First-principles data

When the pyrochlore cadmium pyrotantalate(110) surface (against: water) is calculated with band alignment in G0W0 (on r2SCAN's bands) (remark: a learned potential puts a cut that couldn't be used 0.35 J/m² lower), the margin for making hydrogen at pH 7 by G0W0 is 1.58 eV, the margin for making oxygen at pH 7 by G0W0 is 1.04 eV and the limiting margin for splitting neutral water by G0W0 is 1.04 eV. We ran band alignment in G0W0 (on r2SCAN's bands) on the Sr3Ga3N5(10-1) surface (P-1) (remark: about 0.5 eV less on a face of like energy) and found that its margin for making hydrogen at pH 7 by G0W0 is 3.17 eV.